Relaxed structures from a DFT study of these cases:
- HfCl4 adsorbed on a full inhibitor layer of butanethiol (bound by BuSH → C4H9S* + ½ H2; 5.9 per nm²) on bare Cu(100)
- the reaction HfCl4 → HfCl3* + Cl* at a full inhibitor layer of butanethiol (bound by BuSH → C4H9S* + ½ H2; 5.9 per nm²) on bare Cu(100)
- the reaction [C4H9S]* + HfCl4 → Cl* + [C4H9S]HfCl3 at a full inhibitor layer of butanethiol (bound by BuSH → C4H9S* + ½ H2; 5.9 per nm²) on bare Cu(100)
- HfCl4 adsorbed on a full inhibitor layer of butanethiol (bound by BuSH → C4H9S* + ½ H2; 5.9 per nm²), less one molecule per cell, on bare Cu(100)
- the reaction [C4H9S]* + HfCl4 → Cl* + [C4H9S]HfCl3 at a full inhibitor layer of butanethiol (bound by BuSH → C4H9S* + ½ H2; 5.9 per nm²), less one molecule per cell, on bare Cu(100)

They can include metastable forms and reference structures, such as a clean host or a free molecule. Learned potentials proposed many of the starting structures, and made any amorphous part.

A slab (C24Cl4Cu64H54HfS6), relaxed in r2SCAN+rVV10 with the first 32 atoms held:
153
Lattice="10.07 0 0 0 10.07 0 0 0 30" pbc="T T F"
Cu 1.259 1.259 6
Cu 3.776 1.259 6
Cu 6.294 1.259 6
Cu 8.811 1.259 6
Cu 1.259 3.776 6
Cu 3.776 3.776 6
Cu 6.294 3.776 6
Cu 8.811 3.776 6
Cu 1.259 6.294 6
Cu 3.776 6.294 6
Cu 6.294 6.294 6
Cu 8.811 6.294 6
Cu 1.259 8.811 6
Cu 3.776 8.811 6
Cu 6.294 8.811 6
Cu 8.811 8.811 6
Cu 0 0 7.78
Cu 2.518 0 7.78
Cu 5.035 0 7.78
Cu 7.552 0 7.78
Cu 0 2.518 7.78
Cu 2.518 2.518 7.78
Cu 5.035 2.518 7.78
Cu 7.552 2.518 7.78
Cu 0 5.035 7.78
Cu 2.518 5.035 7.78
Cu 5.035 5.035 7.78
Cu 7.552 5.035 7.78
Cu 0 7.552 7.78
Cu 2.518 7.552 7.78
Cu 5.035 7.552 7.78
Cu 7.552 7.552 7.78
Cu 6.305 1.249 9.554
Cu 1.235 1.258 9.574
Cu 3.789 1.265 9.552
Cu 8.817 1.262 9.595
Cu 1.255 3.78 9.557
Cu 3.775 3.797 9.597
Cu 6.314 3.78 9.589
Cu 8.789 3.752 9.574
Cu 1.234 6.292 9.575
Cu 3.79 6.301 9.553
Cu 6.306 6.285 9.557
Cu 8.817 6.296 9.598
Cu 1.256 8.814 9.557
Cu 3.776 8.831 9.598
Cu 6.314 8.813 9.59
Cu 8.788 8.785 9.574
Cu 2.559 2.591 11.309
Cu 4.99 2.579 11.346
Cu 0.006 5.016 11.309
Cu 2.56 7.625 11.309
Cu 0.008 10.052 11.303
Cu 7.559 2.493 11.388
Cu 2.544 5.026 11.392
Cu 4.979 4.993 11.358
Cu 7.548 5.017 11.442
Cu 7.557 7.526 11.395
Cu 4.992 7.611 11.35
Cu 4.978 10.025 11.358
Cu 2.543 10.062 11.393
Cu 7.547 10.053 11.437
Cu 0.073 2.471 11.457
Cu 0.075 7.505 11.459
S 6.161 1.262 12.775
S 6.16 6.289 12.788
S 8.982 3.808 12.894
S 8.98 8.849 12.885
S 1.796 1.384 13.019
S 1.789 6.416 13.015
H 3.881 1.892 14.106
H 3.867 6.961 14.101
H 0.748 4.321 14.312
H 0.735 9.398 14.302
C 2.843 1.926 14.443
C 2.829 6.969 14.442
C 9.757 4.194 14.529
C 9.747 9.245 14.52
C 6.553 1.267 14.574
H 7.614 1.514 14.619
H 2.587 2.972 14.631
C 6.551 6.293 14.591
H 7.612 6.541 14.634
H 2.549 8.007 14.639
H 6.776 9.217 14.733
H 9.332 0.138 14.827
H 6.781 4.176 14.765
H 9.362 5.167 14.829
H 5.989 2.091 15.017
H 5.987 7.119 15.029
H 9.897 2.184 15.238
H 5.194 4.753 15.24
H 9.931 7.235 15.211
H 5.191 9.799 15.214
C 6.265 4.982 15.296
C 6.263 10.022 15.269
H 2.952 5.078 15.444
H 2.922 0.042 15.463
C 9.529 3.151 15.599
C 9.546 8.191 15.583
C 2.62 1.075 15.678
C 2.629 6.102 15.67
H 8.46 3.034 15.786
H 8.481 8.052 15.777
H 1.554 1.035 15.918
H 1.564 6.037 15.91
H 4.455 1.671 16.608
H 4.454 6.731 16.594
C 6.722 0.003 16.727
H 1.236 3.616 16.717
H 1.248 8.702 16.691
H 7.801 0.194 16.759
C 6.721 5.043 16.756
H 7.797 5.252 16.786
C 3.399 1.599 16.877
C 0.161 3.525 16.901
C 3.402 6.63 16.871
C 0.18 8.569 16.883
H 3.075 2.623 17.093
H 6.929 2.914 17.13
H 3.054 7.643 17.104
H 6.9 7.935 17.093
H 6.255 0.854 17.23
H 9.896 4.519 17.216
H 9.882 9.543 17.224
H 6.241 5.89 17.254
H 5.349 3.562 17.536
C 6.417 3.781 17.548
H 5.327 8.609 17.513
C 6.399 8.81 17.505
H 0.216 1.524 17.73
H 0.33 6.558 17.67
H 3.619 4.734 17.898
H 3.576 9.788 17.943
C 9.976 2.529 18.023
C 10.039 7.54 17.982
C 3.245 0.742 18.126
C 3.282 5.751 18.108
H 8.979 7.436 18.221
H 8.916 2.483 18.276
H 2.204 0.696 18.451
H 2.249 5.69 18.454
H 6.723 8.91 18.543
H 6.726 3.88 18.59
H 0.455 2.793 18.929
H 3.888 6.136 18.932
H 0.494 7.813 18.899
H 3.837 1.134 18.955
Cl 7.275 6.415 20.365
Cl 8.648 9.995 20.363
Cl 4.995 9.315 21.158
Hf 7.153 8.514 21.329
Cl 7.692 8.31 23.555

A slab (C24Cl4Cu64H54HfS6), relaxed in r2SCAN+rVV10 with the first 32 atoms held:
153
Lattice="10.07 0 0 0 10.07 0 0 0 30" pbc="T T F"
Cu 1.259 1.259 6
Cu 3.776 1.259 6
Cu 6.294 1.259 6
Cu 8.811 1.259 6
Cu 1.259 3.776 6
Cu 3.776 3.776 6
Cu 6.294 3.776 6
Cu 8.811 3.776 6
Cu 1.259 6.294 6
Cu 3.776 6.294 6
Cu 6.294 6.294 6
Cu 8.811 6.294 6
Cu 1.259 8.811 6
Cu 3.776 8.811 6
Cu 6.294 8.811 6
Cu 8.811 8.811 6
Cu 0 0 7.78
Cu 2.518 0 7.78
Cu 5.035 0 7.78
Cu 7.552 0 7.78
Cu 0 2.518 7.78
Cu 2.518 2.518 7.78
Cu 5.035 2.518 7.78
Cu 7.552 2.518 7.78
Cu 0 5.035 7.78
Cu 2.518 5.035 7.78
Cu 5.035 5.035 7.78
Cu 7.552 5.035 7.78
Cu 0 7.552 7.78
Cu 2.518 7.552 7.78
Cu 5.035 7.552 7.78
Cu 7.552 7.552 7.78
Cu 6.308 1.248 9.55
Cu 3.79 1.263 9.547
Cu 1.231 1.258 9.571
Cu 8.819 1.261 9.598
Cu 1.251 3.784 9.555
Cu 3.777 3.8 9.592
Cu 6.315 3.782 9.587
Cu 8.792 3.752 9.58
Cu 1.232 6.294 9.575
Cu 3.789 6.3 9.55
Cu 6.307 6.283 9.554
Cu 8.818 6.296 9.6
Cu 1.252 8.816 9.557
Cu 3.778 8.829 9.594
Cu 6.315 8.814 9.588
Cu 8.791 8.787 9.58
Cu 2.559 2.591 11.287
Cu 4.989 2.576 11.336
Cu 0.009 5.019 11.319
Cu 2.56 7.626 11.302
Cu 4.992 7.607 11.345
Cu 0.008 10.052 11.318
Cu 7.558 2.493 11.386
Cu 2.544 5.03 11.388
Cu 4.977 4.989 11.359
Cu 7.546 5.019 11.447
Cu 7.555 7.526 11.393
Cu 4.978 10.021 11.355
Cu 2.546 10.062 11.38
Cu 7.549 10.053 11.441
Cu 0.076 2.475 11.47
Cu 0.075 7.51 11.468
S 6.152 1.263 12.765
S 6.151 6.292 12.786
S 8.97 3.813 12.899
S 8.975 8.846 12.903
S 1.765 1.381 12.983
S 1.782 6.422 13.009
H 3.825 2.013 14.049
H 3.843 7.016 14.103
H 0.71 4.39 14.327
H 0.738 9.405 14.31
C 2.789 1.992 14.398
C 2.804 7.006 14.441
C 9.724 4.221 14.54
C 9.751 9.251 14.534
C 6.54 1.296 14.563
H 7.603 1.541 14.602
H 2.475 3.023 14.579
C 6.535 6.326 14.59
H 7.594 6.589 14.63
H 2.502 8.04 14.63
H 9.334 0.145 14.837
H 6.781 4.212 14.794
H 9.292 5.179 14.843
H 6.755 9.249 14.752
H 5.982 2.13 14.992
H 5.962 7.153 15.014
H 9.923 2.211 15.237
H 9.947 7.245 15.242
H 5.195 4.787 15.281
C 6.265 5.024 15.318
H 5.18 9.843 15.255
C 6.254 10.065 15.284
H 2.96 0.114 15.42
H 2.935 5.113 15.432
C 2.632 1.138 15.64
C 9.529 3.165 15.604
C 9.553 8.201 15.603
C 2.618 6.136 15.668
H 8.463 3.017 15.795
H 8.487 8.056 15.79
H 1.576 1.067 15.918
H 1.556 6.073 15.926
H 4.477 1.81 16.497
H 4.456 6.755 16.578
C 6.749 0.069 16.729
H 7.823 0.291 16.72
H 1.223 3.679 16.718
H 1.241 8.726 16.727
C 3.435 1.695 16.808
C 6.743 5.111 16.77
H 7.818 5.33 16.775
C 0.153 3.551 16.908
C 3.408 6.644 16.869
C 0.17 8.593 16.909
H 3.08 2.705 17.038
H 6.92 7.996 17.046
H 3.063 7.649 17.138
H 6.275 0.913 17.239
H 6.948 2.984 17.156
H 9.857 4.531 17.232
H 9.866 9.572 17.229
H 6.265 5.964 17.261
C 6.499 8.875 17.534
H 5.398 3.654 17.645
C 6.468 3.861 17.591
H 0.297 1.549 17.725
H 0.321 6.595 17.733
H 5.43 8.689 17.668
H 3.555 4.696 17.797
H 3.687 9.876 17.829
C 10.01 2.537 18.023
C 10.023 7.58 18.025
C 3.362 0.825 18.052
C 3.303 5.721 18.075
H 8.951 2.442 18.274
H 8.962 7.477 18.266
H 2.342 0.762 18.436
H 2.29 5.712 18.482
H 6.96 8.949 18.52
H 6.836 3.97 18.614
H 3.997 1.208 18.854
H 0.475 2.823 18.93
H 3.981 6.022 18.876
H 0.477 7.872 18.937
Cl 6.561 6.703 20.477
Cl 3.223 8.447 20.583
Cl 6.386 0.423 20.924
Hf 5.381 8.466 21.398
Cl 5.316 8.193 23.682

A slab (C24Cu64H54S6), relaxed in r2SCAN+rVV10 with the first 32 atoms held:
148
Lattice="10.07 0 0 0 10.07 0 0 0 27.5" pbc="T T F"
Cu 1.259 1.259 6
Cu 3.776 1.259 6
Cu 6.294 1.259 6
Cu 8.811 1.259 6
Cu 1.259 3.776 6
Cu 3.776 3.776 6
Cu 6.294 3.776 6
Cu 8.811 3.776 6
Cu 1.259 6.294 6
Cu 3.776 6.294 6
Cu 6.294 6.294 6
Cu 8.811 6.294 6
Cu 1.259 8.811 6
Cu 3.776 8.811 6
Cu 6.294 8.811 6
Cu 8.811 8.811 6
Cu 0 0 7.78
Cu 2.518 0 7.78
Cu 5.035 0 7.78
Cu 7.552 0 7.78
Cu 0 2.518 7.78
Cu 2.518 2.518 7.78
Cu 5.035 2.518 7.78
Cu 7.552 2.518 7.78
Cu 0 5.035 7.78
Cu 2.518 5.035 7.78
Cu 5.035 5.035 7.78
Cu 7.552 5.035 7.78
Cu 0 7.552 7.78
Cu 2.518 7.552 7.78
Cu 5.035 7.552 7.78
Cu 7.552 7.552 7.78
Cu 6.305 1.247 9.549
Cu 6.305 6.282 9.549
Cu 1.235 1.261 9.575
Cu 3.786 1.265 9.558
Cu 8.817 1.256 9.588
Cu 1.26 3.784 9.56
Cu 3.772 3.795 9.603
Cu 6.311 3.776 9.587
Cu 8.788 3.756 9.57
Cu 1.235 6.296 9.575
Cu 3.786 6.3 9.558
Cu 8.818 6.291 9.588
Cu 1.26 8.819 9.56
Cu 3.773 8.83 9.603
Cu 6.311 8.812 9.587
Cu 8.789 8.791 9.571
Cu 2.553 2.596 11.33
Cu 4.992 2.566 11.345
Cu 0.014 5.023 11.321
Cu 2.554 7.631 11.329
Cu 4.992 7.601 11.345
Cu 0.014 10.058 11.322
Cu 2.544 0.001 11.4
Cu 0.058 2.478 11.419
Cu 7.554 2.492 11.379
Cu 2.544 5.036 11.399
Cu 4.982 4.982 11.36
Cu 7.559 5.014 11.43
Cu 0.058 7.513 11.42
Cu 7.554 7.527 11.38
Cu 4.982 10.018 11.36
Cu 7.559 10.049 11.43
S 6.181 1.251 12.773
S 6.18 6.285 12.773
S 9.001 3.791 12.9
S 9.001 8.827 12.9
S 1.825 1.379 13.049
S 1.825 6.414 13.048
H 3.953 1.717 14.123
H 3.952 6.758 14.121
H 0.844 4.153 14.266
H 0.84 9.193 14.269
C 2.923 1.841 14.465
C 9.85 4.127 14.508
C 2.922 6.879 14.463
C 9.847 9.163 14.51
C 6.609 1.256 14.564
H 7.677 1.478 14.586
H 2.756 2.907 14.645
C 6.609 6.289 14.564
H 7.678 6.509 14.585
H 2.751 7.944 14.644
H 6.788 4.167 14.742
H 6.788 9.204 14.741
H 9.544 0.102 14.802
H 9.551 5.137 14.8
H 6.072 2.095 15.013
H 6.074 7.129 15.013
H 5.224 4.788 15.247
H 5.224 9.823 15.246
H 9.853 2.128 15.263
C 6.302 4.989 15.278
H 9.853 7.164 15.262
C 6.302 10.025 15.278
H 2.889 5.008 15.514
H 2.886 10.04 15.516
C 9.552 3.126 15.601
C 9.55 8.16 15.601
C 2.641 1.022 15.71
C 2.642 6.059 15.708
H 8.479 3.087 15.796
H 8.476 8.118 15.795
H 1.571 1.047 15.941
H 1.572 6.081 15.939
C 6.789 0.013 16.727
H 7.877 0.146 16.734
H 4.498 1.524 16.656
H 1.298 3.478 16.695
C 6.79 5.048 16.727
H 7.878 5.184 16.734
H 4.498 6.564 16.654
H 1.293 8.515 16.698
C 3.435 1.52 16.911
C 0.221 3.481 16.888
C 3.436 6.558 16.909
C 0.216 8.515 16.889
H 3.173 2.567 17.104
H 6.864 2.921 17.141
H 3.17 7.604 17.103
H 6.856 7.955 17.138
H 6.379 0.903 17.212
H 10.043 4.511 17.17
H 6.377 5.938 17.212
H 10.035 9.543 17.173
H 5.328 3.677 17.541
C 6.409 3.826 17.546
H 5.323 8.716 17.54
C 6.405 8.861 17.544
H 0.107 1.51 17.779
H 0.11 6.542 17.777
C 9.962 2.548 18.043
H 3.453 4.682 17.995
C 9.958 7.578 18.043
H 3.447 9.715 17.999
C 3.206 0.696 18.17
C 3.209 5.732 18.168
H 8.904 2.606 18.307
H 8.899 7.629 18.302
H 2.163 0.743 18.488
H 2.166 5.776 18.486
H 6.729 3.924 18.585
H 6.726 8.955 18.584
H 0.475 2.791 18.934
H 0.467 7.823 18.936
H 3.826 1.048 18.998
H 3.829 6.085 18.996

A slab (C24Cl4Cu64H54HfS6), relaxed in r2SCAN+rVV10 with the first 32 atoms held:
153
Lattice="10.07 0 0 0 10.07 0 0 0 30" pbc="T T F"
Cu 1.259 1.259 6
Cu 3.776 1.259 6
Cu 6.294 1.259 6
Cu 8.811 1.259 6
Cu 1.259 3.776 6
Cu 3.776 3.776 6
Cu 6.294 3.776 6
Cu 8.811 3.776 6
Cu 1.259 6.294 6
Cu 3.776 6.294 6
Cu 6.294 6.294 6
Cu 8.811 6.294 6
Cu 1.259 8.811 6
Cu 3.776 8.811 6
Cu 6.294 8.811 6
Cu 8.811 8.811 6
Cu 0 0 7.78
Cu 2.518 0 7.78
Cu 5.035 0 7.78
Cu 7.552 0 7.78
Cu 0 2.518 7.78
Cu 2.518 2.518 7.78
Cu 5.035 2.518 7.78
Cu 7.552 2.518 7.78
Cu 0 5.035 7.78
Cu 2.518 5.035 7.78
Cu 5.035 5.035 7.78
Cu 7.552 5.035 7.78
Cu 0 7.552 7.78
Cu 2.518 7.552 7.78
Cu 5.035 7.552 7.78
Cu 7.552 7.552 7.78
Cu 3.775 1.243 9.539
Cu 1.213 1.25 9.542
Cu 8.817 8.803 9.541
Cu 6.3 1.254 9.56
Cu 8.795 1.272 9.595
Cu 1.232 3.787 9.562
Cu 3.77 3.783 9.564
Cu 6.314 3.773 9.554
Cu 8.825 3.755 9.581
Cu 1.242 6.291 9.577
Cu 3.798 6.333 9.567
Cu 6.308 6.315 9.605
Cu 8.839 6.287 9.6
Cu 1.271 8.802 9.588
Cu 3.792 8.807 9.643
Cu 6.281 8.803 9.588
Cu 5.016 0.002 11.347
Cu 2.541 2.549 11.25
Cu 4.969 2.607 11.315
Cu 2.613 4.984 11.332
Cu 7.525 5.039 11.349
Cu 5.056 5.065 11.266
Cu 7.519 7.498 11.336
Cu 7.467 2.489 11.396
Cu 0.047 7.538 11.437
Cu 2.593 7.576 11.384
Cu 2.561 10.03 11.372
Cu 7.511 10.068 11.351
Cu 10.054 10.057 11.36
Cu 10.024 2.513 11.451
Cu 0.026 5.025 11.454
Cu 5.059 7.581 11.575
S 1.411 1.368 12.749
S 8.766 8.806 12.768
S 8.732 3.82 12.895
S 1.565 6.216 12.867
Cl 5.881 1.364 13.054
H 7.234 6.186 13.395
H 4.841 5.024 13.626
S 5.517 7.734 13.924
H 6.274 4.129 14.045
H 1.73 3.219 14.162
C 6.521 6.255 14.225
C 5.678 4.997 14.344
C 1.849 2.155 14.367
H 3.317 6.538 14.405
H 0.223 9.488 14.401
H 2.906 1.929 14.477
H 9.031 5.499 14.518
C 2.356 6.038 14.539
C 9.214 9.338 14.471
Cl 3.109 9.419 14.541
H 8.725 0.236 14.595
C 9.166 4.421 14.61
H 0.164 4.236 14.699
H 2.53 4.973 14.686
H 7.086 6.417 15.141
H 10.046 1.726 15.311
H 1.254 7.665 15.289
H 9.218 7.396 15.379
H 3.54 3.444 15.507
C 1.039 1.688 15.556
H 5.106 2.656 15.581
H 7.358 3.755 15.614
C 1.559 6.684 15.646
C 8.872 8.403 15.607
H 7.793 8.358 15.746
H 1.285 0.648 15.757
C 8.415 3.881 15.824
C 5.169 4.811 15.76
H 0.653 6.115 15.847
C 4.512 3.475 15.988
H 4.486 5.618 16.015
H 8.781 2.889 16.087
Hf 4.861 9.006 16.133
S 6.528 0.652 16.257
H 6.006 4.937 16.445
H 1.095 3.557 16.624
H 8.273 5.849 16.675
H 3.367 7.168 16.681
H 0.529 9.082 16.694
C 1.318 2.502 16.813
C 2.341 6.872 16.944
C 9.531 8.936 16.879
H 2.381 2.447 17.041
C 8.627 4.863 16.985
H 4.359 3.282 17.051
H 9.703 4.973 17.148
H 9.123 9.933 17.062
H 2.838 4.796 17.379
H 1.927 7.717 17.492
Cl 5.822 7.395 17.595
H 9.542 1.97 17.844
H 6.992 2.319 17.844
C 6.429 1.392 17.939
C 2.442 5.678 17.876
Cl 3.492 9.952 17.857
C 0.547 2.013 18.032
H 9.813 7.097 17.999
H 5.386 1.646 18.121
C 9.353 8.078 18.122
H 0.875 1.011 18.314
H 6.899 4.434 18.251
C 7.984 4.533 18.325
H 1.461 5.42 18.284
H 8.3 7.929 18.358
H 3.098 5.912 18.717
H 8.386 3.616 18.754
H 8.037 0.34 18.911
H 0.712 2.673 18.887
H 8.183 5.342 19.031
H 9.829 8.556 18.983
C 6.975 0.547 19.072
H 6.466 9.65 19.093
C 6.792 1.244 20.418
H 7.273 2.228 20.393
H 5.725 1.427 20.582
H 8.431 0.251 21.433
C 7.36 0.422 21.568
H 6.874 9.515 21.623
H 7.22 0.921 22.528

A slab (C24Cl4Cu64H54HfS6), relaxed in r2SCAN+rVV10 with the first 32 atoms held:
153
Lattice="10.07 0 0 0 10.07 0 0 0 30" pbc="T T F"
Cu 1.259 1.259 6
Cu 3.776 1.259 6
Cu 6.294 1.259 6
Cu 8.811 1.259 6
Cu 1.259 3.776 6
Cu 3.776 3.776 6
Cu 6.294 3.776 6
Cu 8.811 3.776 6
Cu 1.259 6.294 6
Cu 3.776 6.294 6
Cu 6.294 6.294 6
Cu 8.811 6.294 6
Cu 1.259 8.811 6
Cu 3.776 8.811 6
Cu 6.294 8.811 6
Cu 8.811 8.811 6
Cu 0 0 7.78
Cu 2.518 0 7.78
Cu 5.035 0 7.78
Cu 7.552 0 7.78
Cu 0 2.518 7.78
Cu 2.518 2.518 7.78
Cu 5.035 2.518 7.78
Cu 7.552 2.518 7.78
Cu 0 5.035 7.78
Cu 2.518 5.035 7.78
Cu 5.035 5.035 7.78
Cu 7.552 5.035 7.78
Cu 0 7.552 7.78
Cu 2.518 7.552 7.78
Cu 5.035 7.552 7.78
Cu 7.552 7.552 7.78
Cu 1.218 1.246 9.547
Cu 3.778 1.238 9.541
Cu 6.306 3.77 9.548
Cu 8.823 8.793 9.545
Cu 6.298 1.249 9.561
Cu 8.797 1.27 9.589
Cu 1.238 3.79 9.563
Cu 3.77 3.784 9.567
Cu 8.82 3.753 9.559
Cu 1.246 6.289 9.569
Cu 3.794 6.331 9.568
Cu 6.301 6.334 9.606
Cu 8.831 6.307 9.59
Cu 1.276 8.804 9.588
Cu 6.275 8.807 9.596
Cu 3.798 8.811 9.659
Cu 2.543 2.539 11.238
Cu 4.974 2.59 11.315
Cu 5.049 5.07 11.253
Cu 7.502 5.068 11.313
Cu 7.51 10.066 11.341
Cu 10.063 10.055 11.335
Cu 5.015 0.003 11.375
Cu 7.461 2.471 11.383
Cu 2.616 4.982 11.358
Cu 10.067 5.027 11.383
Cu 7.526 7.52 11.361
Cu 2.599 7.573 11.368
Cu 2.551 10.041 11.397
Cu 10.062 2.496 11.452
Cu 0.064 7.533 11.477
Cu 5.071 7.586 11.624
S 1.473 1.414 12.83
S 8.708 3.81 12.769
S 1.475 6.249 12.833
S 8.773 8.869 12.787
Cl 5.885 1.374 13.099
H 4.958 5.034 13.219
H 7.247 6.086 13.547
H 6.13 3.985 13.993
H 1.955 3.364 14.101
S 5.543 7.656 14.059
C 5.546 4.895 14.153
H 3.167 2.097 14.348
C 2.096 2.308 14.339
C 6.457 6.099 14.305
H 10.022 9.99 14.425
H 0.157 4.081 14.538
C 9.16 4.277 14.492
H 9.024 5.359 14.509
C 1.901 6.856 14.528
H 2.979 7.007 14.459
C 9.029 9.541 14.485
H 8.291 0.268 14.598
H 1.438 7.841 14.585
Cl 3.35 9.654 14.792
H 3.711 4.134 14.917
C 4.558 4.708 15.29
H 6.92 6.131 15.293
H 9.455 7.61 15.334
C 1.436 1.892 15.638
H 8.584 2.537 15.647
C 8.432 3.62 15.647
H 7.362 3.769 15.565
H 1.888 4.979 15.585
H 4.176 5.69 15.562
C 8.947 8.537 15.614
H 1.333 0.81 15.662
H 0.43 2.303 15.705
C 1.537 6.003 15.72
H 0.459 5.961 15.844
H 7.907 8.275 15.813
H 5.382 2.982 16.28
Hf 4.926 8.805 16.351
C 5.132 4.019 16.512
S 6.376 0.613 16.652
H 0.599 9.24 16.685
H 3.242 1.813 16.773
C 2.27 2.312 16.842
H 2.475 3.382 16.785
H 3.227 6.74 16.822
H 10.056 4.133 16.947
C 8.969 4.247 16.939
H 6.024 4.53 16.865
H 8.776 5.327 16.906
C 9.595 9.126 16.867
H 9.205 0.068 17.024
C 2.146 6.616 16.974
H 1.747 7.621 17.1
H 4.425 4.023 17.342
Cl 6.017 7.037 17.54
H 9.631 7.247 17.945
C 9.361 8.291 18.115
H 1.363 0.931 18.245
C 1.613 1.99 18.176
C 8.411 3.697 18.24
H 2.46 4.863 18.226
Cl 3.527 9.219 18.236
C 6 1.265 18.338
H 6.329 2.3 18.301
H 0.697 2.564 18.32
H 8.473 2.607 18.271
C 1.958 5.831 18.264
H 7.373 3.991 18.388
H 8.311 8.311 18.404
H 4.921 1.259 18.471
H 0.904 5.651 18.478
H 2.285 2.22 19.007
H 9.96 8.656 18.952
H 8.98 4.085 19.089
H 2.378 6.392 19.101
H 7.777 0.49 19.266
C 6.698 0.518 19.454
H 6.355 9.548 19.47
C 6.429 1.174 20.805
H 6.759 2.219 20.77
H 5.348 1.197 20.983
H 8.21 0.433 21.794
C 7.128 0.448 21.946
H 6.789 9.483 22.014
H 6.931 0.928 22.906

A slab (C24Cu64H54S6), relaxed in r2SCAN+rVV10 with the first 32 atoms held:
148
Lattice="10.07 0 0 0 10.07 0 0 0 27.5" pbc="T T F"
Cu 1.259 1.259 6
Cu 3.776 1.259 6
Cu 6.294 1.259 6
Cu 8.811 1.259 6
Cu 1.259 3.776 6
Cu 3.776 3.776 6
Cu 6.294 3.776 6
Cu 8.811 3.776 6
Cu 1.259 6.294 6
Cu 3.776 6.294 6
Cu 6.294 6.294 6
Cu 8.811 6.294 6
Cu 1.259 8.811 6
Cu 3.776 8.811 6
Cu 6.294 8.811 6
Cu 8.811 8.811 6
Cu 0 0 7.78
Cu 2.518 0 7.78
Cu 5.035 0 7.78
Cu 7.552 0 7.78
Cu 0 2.518 7.78
Cu 2.518 2.518 7.78
Cu 5.035 2.518 7.78
Cu 7.552 2.518 7.78
Cu 0 5.035 7.78
Cu 2.518 5.035 7.78
Cu 5.035 5.035 7.78
Cu 7.552 5.035 7.78
Cu 0 7.552 7.78
Cu 2.518 7.552 7.78
Cu 5.035 7.552 7.78
Cu 7.552 7.552 7.78
Cu 3.788 1.255 9.546
Cu 3.778 6.302 9.526
Cu 6.315 1.243 9.571
Cu 1.229 1.272 9.555
Cu 8.796 1.283 9.612
Cu 6.318 3.747 9.557
Cu 8.829 3.744 9.558
Cu 1.26 3.795 9.57
Cu 3.765 3.773 9.584
Cu 1.235 6.293 9.563
Cu 6.326 6.306 9.584
Cu 8.812 6.335 9.616
Cu 1.247 8.822 9.564
Cu 3.778 8.821 9.602
Cu 6.297 8.794 9.596
Cu 8.783 8.779 9.58
Cu 5.043 5.003 11.22
Cu 0.029 0.016 11.291
Cu 2.54 2.58 11.285
Cu 0.046 5.027 11.319
Cu 7.537 5.05 11.301
Cu 2.538 7.609 11.286
Cu 2.544 0.024 11.366
Cu 7.513 0.015 11.386
Cu 4.99 2.556 11.358
Cu 2.604 5.068 11.394
Cu 4.951 7.492 11.374
Cu 4.992 9.998 11.362
Cu 0.042 2.496 11.514
Cu 7.52 2.52 11.452
Cu 0.065 7.497 11.498
Cu 7.441 7.488 11.586
S 8.824 3.947 12.825
S 8.884 8.92 12.752
S 5.98 1.229 12.918
S 1.563 1.459 12.991
S 1.582 6.482 13.016
H 5.713 4.842 13.16
S 5.851 7.265 13.39
C 5.789 5.54 14.014
H 3.2 2.796 14.136
H 1.633 3.564 14.148
H 1.785 8.636 14.065
H 3.285 7.715 14.191
C 2.143 2.617 14.324
C 2.199 7.657 14.322
H 4.173 0.901 14.433
H 6.755 5.34 14.477
H 3.714 5.556 14.526
C 9.031 9.407 14.51
H 8.444 0.253 14.594
C 5.191 1.256 14.602
C 9.101 4.377 14.6
H 0.108 4.502 14.721
H 0.012 9.666 14.664
H 8.649 5.36 14.752
H 5.155 2.309 14.889
C 4.661 5.266 14.987
H 4.604 4.179 15.121
H 8.894 2.343 15.232
H 9.064 7.395 15.234
H 7.497 8.153 15.346
H 5.857 9.451 15.399
H 7.449 3.305 15.465
C 8.543 3.332 15.544
C 8.566 8.338 15.478
C 5.861 0.438 15.687
C 1.898 2.06 15.711
C 1.836 7.237 15.733
H 6.903 0.745 15.804
H 2.352 1.067 15.78
H 0.825 1.908 15.868
H 2.216 6.23 15.926
H 0.753 7.175 15.85
H 5.09 6.96 16.239
C 4.846 5.898 16.361
H 3.476 8.353 16.552
H 1.95 9.2 16.589
H 3.543 3.068 16.656
H 2.045 3.962 16.719
H 6.896 5.304 16.702
H 4.055 0.466 16.84
C 2.467 2.953 16.811
C 2.41 8.219 16.752
H 3.906 5.852 16.912
C 8.87 8.745 16.915
C 5.121 0.634 17.01
C 8.961 3.598 16.988
H 10.051 3.643 17.039
H 9.928 9.01 17.005
H 8.313 9.658 17.142
C 5.922 5.209 17.18
H 5.214 1.681 17.321
H 5.704 4.141 17.284
H 8.612 4.586 17.298
H 8.861 1.563 17.718
H 9.088 6.755 17.738
H 7.355 2.462 17.901
H 7.457 7.411 17.864
C 8.515 7.667 17.925
H 5.499 8.743 17.855
C 8.443 2.545 17.955
C 5.589 9.796 18.138
C 2.209 2.402 18.207
H 6.006 5.631 18.184
C 2.206 7.794 18.2
H 2.674 1.42 18.329
H 1.141 2.281 18.395
H 2.724 6.856 18.412
H 1.149 7.643 18.424
H 6.631 9.981 18.402
H 8.723 7.988 18.949
H 2.59 8.547 18.892
H 8.709 2.78 18.987
H 2.613 3.059 18.98
H 4.988 9.95 19.037
